DFT results

Compound & Case & Method & Remark & Calculated gap between the doped cell's filled and empty bands (at the sampled k-points) [eV] \\
\hline
Zn2SnO4 (P4122) with Ce/(Ce+Sn) = 6.25% (7.7×10²⁰ cm⁻³) & neutral dopants arranged periodically, fixed undoped r2SCAN cell, without spin-orbit interaction & TASK on r²SCAN geometries & not checked against measurements; other states lie between the host-like edges & 2.405 \\
P-site-doped AlP (F-43m) with 3.8×10²⁰ O atoms per cm³ (1.56% of that sublattice) & ordered neutral dopants, r2SCAN lattice parameters of the pristine host, site symmetry 3m, spin-orbit coupling neglected & TASK on r²SCAN geometries & not checked against measurements; other states lie between the host-like edges & 0.842 \\
Pb-doped β-Ga2O3 (C2/m, 1.67% of Ga sites substituted, 6.3×10²⁰ cm⁻³) & neutral dopants periodically arranged on C_s sites with 6-fold oxygen coordination, undoped lattice constants from r2SCAN, SOC omitted & r²SCAN & not checked against measurements; another form is close in energy, and other methods may prefer it & 0.298 \\
crystalline InGaZnO4 (R3m) at a substitutional As doping level of 1.4×10²¹/cm³ (Ga-site fraction 11.1%) & Ga and Zn on separate crystal planes, periodically arranged neutral dopants, cell fixed to the undoped r2SCAN one, site point group m, spin-orbit interaction omitted & LAK on r²SCAN geometries & not checked against measurements; another form is close in energy, and other methods may prefer it & 1.234 \\
silicon (space group Fd-3m) substitutionally doped with selenium to 3.9×10²⁰ atoms/cm³ (0.781 atomic percent) & neutral dopants arranged periodically, fixed undoped r2SCAN cell, without spin-orbit interaction & HSE06 on r²SCAN geometries & not checked against measurements; its carriers are neither clearly free nor bound & 0.157 \\